At the r2SCAN+D3(BJ) level, BaBiTe2F [C2/m] shows a Bi-site bond length averaged over the 4 nearest neighbours of 3.056 Å.

According to HSE06, Be<sub>2</sub>Si<sub>2</sub>BiAs<sub>3</sub> [C2, no. 5] has a Bi-site bond length averaged over the 4 nearest neighbours of 2.536 Å.

According to r²SCAN, Al6N3As2Bi [Cm] has a Bi-site bond length averaged over the 4 nearest neighbours of 2.786 Å.